Relaxed structures from a DFT study of HCOOH adsorbed on Mo(110) precovered with 1.8 CH2CHCHCH2 per nm²

They can include metastable forms and reference structures, such as a clean host or a free molecule. Learned potentials proposed many of the starting structures, and made any amorphous part.

A slab (C9H14Mo64O2), relaxed in rev-vdW-DF2 with the first 32 atoms held:
89
Lattice="10.9074 0 0 -3.6358 10.2836 0 0 0 22.5" pbc="T T F"
Mo 0 0 6
Mo 2.727 0 6
Mo 5.454 0 6
Mo 8.181 0 6
Mo -0.909 2.571 6
Mo 1.818 2.571 6
Mo 4.545 2.571 6
Mo 7.272 2.571 6
Mo -1.818 5.142 6
Mo 0.909 5.142 6
Mo 3.636 5.142 6
Mo 6.363 5.142 6
Mo -2.727 7.713 6
Mo 0 7.713 6
Mo 2.727 7.713 6
Mo 5.454 7.713 6
Mo 0.909 1.285 8.226
Mo 3.636 1.285 8.226
Mo 6.363 1.285 8.226
Mo 9.089 1.285 8.226
Mo 0 3.856 8.226
Mo 2.727 3.856 8.226
Mo 5.454 3.856 8.226
Mo 8.181 3.856 8.226
Mo -0.909 6.427 8.226
Mo 1.818 6.427 8.226
Mo 4.545 6.427 8.226
Mo 7.272 6.427 8.226
Mo -1.818 8.998 8.226
Mo 0.909 8.998 8.226
Mo 3.636 8.998 8.226
Mo 6.363 8.998 8.226
Mo 8.171 0.007 10.396
Mo 7.258 2.576 10.436
Mo 0.919 5.149 10.431
Mo 5.439 0.004 10.494
Mo 1.834 2.547 10.47
Mo 4.546 2.567 10.452
Mo 9.985 2.568 10.455
Mo 3.658 5.138 10.467
Mo 6.357 5.143 10.507
Mo -1.806 5.152 10.453
Mo -2.72 7.692 10.471
Mo 0.006 7.716 10.451
Mo 2.737 7.689 10.47
Mo 5.461 7.731 10.469
Mo -3.629 10.274 10.475
Mo -0.911 10.266 10.474
Mo 0.088 3.83 12.533
Mo 6.38 1.285 12.571
Mo 9.155 1.298 12.595
Mo 2.758 3.781 12.579
Mo -0.947 6.41 12.645
Mo 1.795 6.378 12.575
Mo 7.232 6.425 12.645
Mo -1.827 8.968 12.624
Mo 0.896 8.967 12.639
Mo 6.425 8.952 12.592
Mo 0.9 1.195 12.681
Mo 5.487 3.811 12.682
Mo 8.201 3.88 12.709
Mo 4.485 6.465 12.745
Mo 3.652 9.025 12.671
Mo 3.616 1.271 12.816
C -1.13 3.233 14.401
C 8.568 5.401 14.443
C 3.701 2.905 14.542
H -0.179 3.908 14.492
C 10.111 1.791 14.572
C 3.127 6.397 14.575
C 2.627 8.886 14.564
C 3.18 10.248 14.578
H -1.342 5.936 14.654
H 2.002 6.273 14.685
C 3.57 7.779 14.746
H 6.035 0.732 14.778
O 3.807 1.578 14.815
H 0.289 1.66 14.84
C 8.616 3.975 14.847
H 1.541 8.723 14.813
O 4.979 3.607 14.87
H 7.773 5.975 14.967
H 7.708 0.123 15.197
H 2.913 3.405 15.151
H 3.6 5.646 15.219
H 9.538 1.219 15.322
H 5.527 2.955 15.356
H 4.435 7.969 15.391
H 7.93 3.578 15.602

A slab (C9H14Mo64O2), relaxed in rev-vdW-DF2 with the first 32 atoms held:
89
Lattice="10.9074 0 0 -3.6358 10.2836 0 0 0 22.5" pbc="T T F"
Mo 0 0 6
Mo 2.727 0 6
Mo 5.454 0 6
Mo 8.181 0 6
Mo -0.909 2.571 6
Mo 1.818 2.571 6
Mo 4.545 2.571 6
Mo 7.272 2.571 6
Mo -1.818 5.142 6
Mo 0.909 5.142 6
Mo 3.636 5.142 6
Mo 6.363 5.142 6
Mo -2.727 7.713 6
Mo 0 7.713 6
Mo 2.727 7.713 6
Mo 5.454 7.713 6
Mo 0.909 1.285 8.226
Mo 3.636 1.285 8.226
Mo 6.363 1.285 8.226
Mo 9.089 1.285 8.226
Mo 0 3.856 8.226
Mo 2.727 3.856 8.226
Mo 5.454 3.856 8.226
Mo 8.181 3.856 8.226
Mo -0.909 6.427 8.226
Mo 1.818 6.427 8.226
Mo 4.545 6.427 8.226
Mo 7.272 6.427 8.226
Mo -1.818 8.998 8.226
Mo 0.909 8.998 8.226
Mo 3.636 8.998 8.226
Mo 6.363 8.998 8.226
Mo 10.905 0.001 10.418
Mo 7.275 2.549 10.428
Mo 3.633 5.145 10.408
Mo 0 7.735 10.447
Mo -0.912 10.28 10.446
Mo 1.82 2.587 10.472
Mo 4.539 2.594 10.457
Mo 9.981 2.59 10.467
Mo 0.91 5.145 10.484
Mo 6.378 5.127 10.49
Mo 9.072 5.148 10.527
Mo 2.727 7.713 10.454
Mo 5.484 7.691 10.478
Mo 8.172 7.71 10.486
Mo 1.815 10.28 10.476
Mo 4.565 10.268 10.473
Mo 0.824 1.327 12.512
Mo 5.418 3.777 12.548
Mo 6.389 1.273 12.589
Mo 4.498 6.355 12.553
Mo -0.801 6.525 12.636
Mo 1.821 6.454 12.589
Mo -1.757 9.036 12.605
Mo 0.98 9.021 12.627
Mo 3.615 1.263 12.7
Mo 9.04 1.278 12.652
Mo 2.638 3.846 12.662
Mo 8.174 3.808 12.675
Mo 3.637 9.013 12.653
Mo 6.383 8.998 12.704
Mo -0.046 3.933 12.789
Mo 7.191 6.411 12.846
C 2.106 1.887 14.437
O 8.146 4.978 14.4
C -0.34 9.996 14.422
H 1.167 1.23 14.494
C -1.366 4.866 14.555
H 4.551 6.33 14.625
C 5.691 6.358 14.578
C 5.321 8.857 14.575
H -1.344 9.469 14.629
C 5.917 10.198 14.61
C 1.786 3.32 14.666
H 8.8 0.724 14.8
C 3.265 1.129 14.848
O -0.86 6.229 14.848
C 6.215 7.706 14.783
H 4.226 8.731 14.811
H 0.461 9.407 14.924
H 0.727 3.436 14.985
H 10.439 0.049 15.245
H 6.067 5.564 15.232
H -1.579 6.718 15.307
H 2.419 3.878 15.375
H 4.001 1.525 15.55
H -1.166 4.261 15.458
H 7.031 7.849 15.503

A slab (C9H14Mo64O2), relaxed in rev-vdW-DF2 with the first 32 atoms held:
89
Lattice="10.9074 0 0 -3.6358 10.2836 0 0 0 22.5" pbc="T T F"
Mo 0 0 6
Mo 2.727 0 6
Mo 5.454 0 6
Mo 8.181 0 6
Mo -0.909 2.571 6
Mo 1.818 2.571 6
Mo 4.545 2.571 6
Mo 7.272 2.571 6
Mo -1.818 5.142 6
Mo 0.909 5.142 6
Mo 3.636 5.142 6
Mo 6.363 5.142 6
Mo -2.727 7.713 6
Mo 0 7.713 6
Mo 2.727 7.713 6
Mo 5.454 7.713 6
Mo 0.909 1.285 8.226
Mo 3.636 1.285 8.226
Mo 6.363 1.285 8.226
Mo 9.089 1.285 8.226
Mo 0 3.856 8.226
Mo 2.727 3.856 8.226
Mo 5.454 3.856 8.226
Mo 8.181 3.856 8.226
Mo -0.909 6.427 8.226
Mo 1.818 6.427 8.226
Mo 4.545 6.427 8.226
Mo 7.272 6.427 8.226
Mo -1.818 8.998 8.226
Mo 0.909 8.998 8.226
Mo 3.636 8.998 8.226
Mo 6.363 8.998 8.226
Mo 4.573 2.61 10.394
Mo 3.619 5.122 10.435
Mo 0.918 5.158 10.439
Mo 8.174 7.689 10.431
Mo 4.542 10.272 10.442
Mo 0.015 0.01 10.46
Mo 2.731 0 10.488
Mo 5.453 0.008 10.484
Mo 1.819 2.573 10.504
Mo 7.27 2.576 10.458
Mo 9.983 2.57 10.469
Mo 6.375 5.134 10.49
Mo -1.822 5.151 10.487
Mo -0.007 7.719 10.454
Mo 2.719 7.714 10.495
Mo 5.47 7.699 10.46
Mo 6.353 8.988 12.548
Mo 3.677 1.315 12.625
Mo 6.328 1.307 12.582
Mo 9.087 1.256 12.584
Mo 2.747 3.783 12.606
Mo 5.47 3.818 12.575
Mo -0.951 6.484 12.579
Mo 1.769 6.515 12.608
Mo -1.779 8.959 12.568
Mo 3.621 9.009 12.636
Mo 0.864 1.245 12.716
Mo 0.024 3.823 12.692
Mo 4.52 6.414 12.683
Mo 8.235 3.827 12.764
Mo 7.212 6.455 12.773
Mo 0.959 8.971 12.763
O -1.881 10.253 14.299
C 3.072 0.413 14.546
C 8.604 2.507 14.581
C 0.181 2.926 14.647
C 1.289 3.886 14.61
C 3.236 6.416 14.579
C 4.307 7.413 14.579
C 6.805 7.83 14.566
H 6.513 8.929 14.631
H 8.931 1.421 14.678
C -1.194 3.449 14.748
H 2.285 3.42 14.812
H 2.222 6.861 14.761
C 5.68 6.926 14.768
H 4.074 8.49 14.813
O 0.292 9.51 14.832
H 0.352 1.879 14.971
H 7.723 2.627 15.222
H 1.163 4.816 15.176
H 3.387 5.515 15.187
H 7.688 7.707 15.204
H -0.254 8.821 15.271
H -1.345 4.331 15.382
H 5.811 6.062 15.43
H 3.085 1.023 15.47

A slab (C9H14Mo64O2), relaxed in rev-vdW-DF2 with the first 32 atoms held:
89
Lattice="10.9074 0 0 -3.6358 10.2836 0 0 0 22.5" pbc="T T F"
Mo 0 0 6
Mo 2.727 0 6
Mo 5.454 0 6
Mo 8.181 0 6
Mo -0.909 2.571 6
Mo 1.818 2.571 6
Mo 4.545 2.571 6
Mo 7.272 2.571 6
Mo -1.818 5.142 6
Mo 0.909 5.142 6
Mo 3.636 5.142 6
Mo 6.363 5.142 6
Mo -2.727 7.713 6
Mo 0 7.713 6
Mo 2.727 7.713 6
Mo 5.454 7.713 6
Mo 0.909 1.285 8.226
Mo 3.636 1.285 8.226
Mo 6.363 1.285 8.226
Mo 9.089 1.285 8.226
Mo 0 3.856 8.226
Mo 2.727 3.856 8.226
Mo 5.454 3.856 8.226
Mo 8.181 3.856 8.226
Mo -0.909 6.427 8.226
Mo 1.818 6.427 8.226
Mo 4.545 6.427 8.226
Mo 7.272 6.427 8.226
Mo -1.818 8.998 8.226
Mo 0.909 8.998 8.226
Mo 3.636 8.998 8.226
Mo 6.363 8.998 8.226
Mo 7.308 2.577 10.437
Mo 3.631 5.14 10.443
Mo 6.351 5.116 10.424
Mo 4.533 10.26 10.415
Mo -0.001 0.005 10.466
Mo 2.716 0.03 10.469
Mo -0.885 2.565 10.481
Mo 1.819 2.572 10.489
Mo 4.564 2.561 10.481
Mo 9.084 5.125 10.489
Mo 0.908 5.171 10.46
Mo -2.709 7.708 10.464
Mo -0.018 7.705 10.456
Mo 2.732 7.702 10.453
Mo 5.447 7.709 10.492
Mo 1.828 10.265 10.459
Mo 0.935 8.981 12.54
Mo 9.155 1.203 12.598
Mo 5.442 3.828 12.581
Mo 8.23 3.84 12.616
Mo 0.045 3.903 12.636
Mo 2.727 3.872 12.604
Mo 1.852 6.398 12.578
Mo 4.522 6.445 12.621
Mo 6.344 8.992 12.644
Mo -1.825 9.054 12.606
Mo 3.621 1.318 12.658
Mo 6.37 1.291 12.662
Mo 7.27 6.395 12.67
Mo -0.919 6.522 12.726
Mo 0.978 1.262 12.763
Mo 3.586 9.015 12.761
O 9.613 3.429 14.273
C 5.442 1.205 14.598
C 9.714 2.046 14.556
C 6.018 2.559 14.559
C 5.948 6.328 14.567
C 7.027 7.327 14.6
C -1.387 7.741 14.586
C 2.231 8.996 14.587
C 6.369 0.075 14.746
H -1.673 8.832 14.716
H 1.104 8.949 14.663
O 0.224 1.72 14.832
H 5.236 3.336 14.755
H 4.94 6.777 14.77
C 8.393 6.829 14.756
H 4.366 1.073 14.887
H 6.796 8.39 14.871
H 6.924 2.743 15.153
H 6.096 5.425 15.172
H -0.508 7.565 15.221
H 2.637 8.217 15.243
H 0.66 2.487 15.268
H 7.254 0.235 15.373
H 8.537 5.929 15.366
H 9.152 1.825 15.484

A slab (C9H14Mo64O2), relaxed in rev-vdW-DF2 with the first 32 atoms held:
89
Lattice="10.9074 0 0 -3.6358 10.2836 0 0 0 22.5" pbc="T T F"
Mo 0 0 6
Mo 2.727 0 6
Mo 5.454 0 6
Mo 8.181 0 6
Mo -0.909 2.571 6
Mo 1.818 2.571 6
Mo 4.545 2.571 6
Mo 7.272 2.571 6
Mo -1.818 5.142 6
Mo 0.909 5.142 6
Mo 3.636 5.142 6
Mo 6.363 5.142 6
Mo -2.727 7.713 6
Mo 0 7.713 6
Mo 2.727 7.713 6
Mo 5.454 7.713 6
Mo 0.909 1.285 8.226
Mo 3.636 1.285 8.226
Mo 6.363 1.285 8.226
Mo 9.089 1.285 8.226
Mo 0 3.856 8.226
Mo 2.727 3.856 8.226
Mo 5.454 3.856 8.226
Mo 8.181 3.856 8.226
Mo -0.909 6.427 8.226
Mo 1.818 6.427 8.226
Mo 4.545 6.427 8.226
Mo 7.272 6.427 8.226
Mo -1.818 8.998 8.226
Mo 0.909 8.998 8.226
Mo 3.636 8.998 8.226
Mo 6.363 8.998 8.226
Mo 7.277 2.546 10.433
Mo 3.654 5.157 10.416
Mo -0.001 7.729 10.427
Mo 2.709 7.704 10.419
Mo 2.73 0 10.456
Mo -0.905 2.586 10.464
Mo 1.815 2.556 10.469
Mo 4.555 2.58 10.472
Mo -1.813 5.134 10.483
Mo 0.92 5.136 10.48
Mo 6.389 5.124 10.469
Mo 5.456 7.693 10.494
Mo 8.161 7.718 10.514
Mo 1.81 10.28 10.49
Mo 4.57 10.271 10.468
Mo 7.255 10.265 10.46
Mo 0.92 1.287 12.562
Mo 6.367 1.285 12.634
Mo 9.103 1.287 12.594
Mo 5.474 3.8 12.562
Mo 8.191 3.823 12.649
Mo 4.628 6.35 12.569
Mo 1.821 6.421 12.554
Mo -0.818 6.518 12.612
Mo -1.796 8.997 12.578
Mo 0.894 9.056 12.62
Mo -0.074 3.893 12.732
Mo 2.692 3.885 12.663
Mo 7.239 6.392 12.714
Mo 3.62 8.974 12.677
Mo 3.596 1.306 12.764
Mo 6.335 9.011 12.779
O 8.057 5.015 14.353
C -1.464 4.85 14.536
C 9.521 0.026 14.604
C 2.275 1.329 14.605
C 2.472 5.183 14.562
C 2.304 8.915 14.57
C 3.385 9.909 14.601
H 9.23 1.121 14.701
H 1.148 1.328 14.695
C 2.832 2.677 14.749
C 1.916 3.821 14.661
H 1.701 5.954 14.791
O -0.899 6.183 14.819
H 1.293 9.372 14.755
C 4.75 9.408 14.775
H 6.791 0.694 14.853
H 0.874 3.678 15.011
H 3.41 5.385 15.104
H -1.608 6.728 15.234
H 2.44 8.017 15.184
H 2.663 0.538 15.258
H 3.745 2.804 15.342
H 6.753 10.151 15.256
H -1.291 4.234 15.438
H 4.878 8.522 15.408

A slab (C9H14Mo64O2), relaxed in rev-vdW-DF2 with the first 32 atoms held:
89
Lattice="10.9074 0 0 -3.6358 10.2836 0 0 0 22.5" pbc="T T F"
Mo 0 0 6
Mo 2.727 0 6
Mo 5.454 0 6
Mo 8.181 0 6
Mo -0.909 2.571 6
Mo 1.818 2.571 6
Mo 4.545 2.571 6
Mo 7.272 2.571 6
Mo -1.818 5.142 6
Mo 0.909 5.142 6
Mo 3.636 5.142 6
Mo 6.363 5.142 6
Mo -2.727 7.713 6
Mo 0 7.713 6
Mo 2.727 7.713 6
Mo 5.454 7.713 6
Mo 0.909 1.285 8.226
Mo 3.636 1.285 8.226
Mo 6.363 1.285 8.226
Mo 9.089 1.285 8.226
Mo 0 3.856 8.226
Mo 2.727 3.856 8.226
Mo 5.454 3.856 8.226
Mo 8.181 3.856 8.226
Mo -0.909 6.427 8.226
Mo 1.818 6.427 8.226
Mo 4.545 6.427 8.226
Mo 7.272 6.427 8.226
Mo -1.818 8.998 8.226
Mo 0.909 8.998 8.226
Mo 3.636 8.998 8.226
Mo 6.363 8.998 8.226
Mo -0.888 2.584 10.443
Mo 4.569 2.611 10.43
Mo 2.691 7.712 10.442
Mo 5.427 7.705 10.441
Mo 0.016 0.009 10.463
Mo 5.44 0.016 10.471
Mo 8.189 0.005 10.452
Mo 1.829 2.553 10.482
Mo 7.279 2.569 10.479
Mo -1.805 5.133 10.465
Mo 3.624 5.14 10.456
Mo 6.368 5.148 10.455
Mo 0.919 5.155 10.472
Mo -0.008 7.723 10.472
Mo 8.169 7.701 10.454
Mo -0.904 10.275 10.488
Mo 0.857 1.204 12.648
Mo 9.071 1.226 12.615
Mo 3.731 1.337 12.616
Mo 5.501 3.884 12.605
Mo 8.152 3.936 12.631
Mo -0.973 6.415 12.645
Mo 1.777 6.431 12.626
Mo 4.587 6.44 12.596
Mo 7.267 6.443 12.613
Mo -1.82 8.933 12.622
Mo 3.49 9.024 12.551
Mo 6.392 1.373 12.708
Mo 0.023 3.761 12.67
Mo 2.759 3.931 12.688
Mo 0.913 8.972 12.738
Mo 6.279 8.954 12.665
O 1.734 0.056 14.286
C 5.984 7.428 14.425
C 4.767 9.589 14.415
C 3.061 0.473 14.542
C -1.075 4.689 14.455
H 3.822 8.922 14.524
C 8.085 0.754 14.584
C 2.144 5.084 14.611
H 4.995 6.893 14.643
H -0.917 5.773 14.744
H 1.566 6.046 14.739
C 1.345 3.888 14.85
H 8.803 4.397 14.789
C 5.945 8.855 14.815
O 0.248 9.547 14.815
H 7.008 0.892 14.873
C -0.07 3.735 14.911
H 6.79 6.86 14.94
H 3.068 5.14 15.2
H 8.678 1.318 15.324
H 1.891 3.035 15.268
H -0.313 8.876 15.265
H -0.431 2.804 15.353
H 3.08 1.07 15.473
H 6.707 9.281 15.475

A slab (C8H12Mo64), relaxed in rev-vdW-DF2 with the first 32 atoms held:
84
Lattice="10.9074 0 0 -3.6358 10.2836 0 0 0 22.5" pbc="T T F"
Mo 0 0 6
Mo 2.727 0 6
Mo 5.454 0 6
Mo 8.181 0 6
Mo -0.909 2.571 6
Mo 1.818 2.571 6
Mo 4.545 2.571 6
Mo 7.272 2.571 6
Mo -1.818 5.142 6
Mo 0.909 5.142 6
Mo 3.636 5.142 6
Mo 6.363 5.142 6
Mo -2.727 7.713 6
Mo 0 7.713 6
Mo 2.727 7.713 6
Mo 5.454 7.713 6
Mo 0.909 1.285 8.226
Mo 3.636 1.285 8.226
Mo 6.363 1.285 8.226
Mo 9.089 1.285 8.226
Mo 0 3.856 8.226
Mo 2.727 3.856 8.226
Mo 5.454 3.856 8.226
Mo 8.181 3.856 8.226
Mo -0.909 6.427 8.226
Mo 1.818 6.427 8.226
Mo 4.545 6.427 8.226
Mo 7.272 6.427 8.226
Mo -1.818 8.998 8.226
Mo 0.909 8.998 8.226
Mo 3.636 8.998 8.226
Mo 6.363 8.998 8.226
Mo -0.906 2.594 10.439
Mo 2.709 7.702 10.438
Mo 5.441 7.71 10.45
Mo 0.006 0.02 10.456
Mo 5.448 0.006 10.462
Mo 8.19 0.008 10.461
Mo 1.811 2.556 10.467
Mo 4.547 2.572 10.488
Mo 7.271 2.571 10.48
Mo -1.809 5.142 10.465
Mo 3.626 5.13 10.458
Mo 6.363 5.144 10.456
Mo 0.918 5.159 10.47
Mo -2.729 7.72 10.472
Mo 0 7.723 10.453
Mo -0.905 10.28 10.453
Mo 3.513 9.012 12.549
Mo 0.909 1.22 12.575
Mo 9.045 1.242 12.617
Mo 3.678 1.296 12.595
Mo 5.497 3.875 12.621
Mo 8.141 3.939 12.629
Mo -0.947 6.427 12.646
Mo 1.794 6.422 12.615
Mo 4.596 6.445 12.604
Mo 7.266 6.463 12.616
Mo -1.796 8.972 12.607
Mo 0.874 9.009 12.625
Mo 6.388 1.355 12.727
Mo 0.003 3.777 12.662
Mo 2.747 3.928 12.697
Mo 6.322 8.992 12.709
C -1.086 4.718 14.449
C 5.972 7.429 14.444
C 4.756 9.594 14.422
H 3.806 8.924 14.514
C 8.067 0.753 14.594
C 2.14 5.081 14.616
H 4.977 6.895 14.644
H -0.92 5.797 14.747
H 1.57 6.049 14.735
H 8.792 4.431 14.785
C 5.921 8.853 14.85
H 6.986 0.887 14.878
C -0.088 3.754 14.903
C 1.328 3.895 14.851
H 6.763 6.858 14.973
H 3.059 5.13 15.213
H 8.654 1.322 15.335
H -0.46 2.825 15.341
H 1.865 3.033 15.265
H 6.642 9.258 15.565
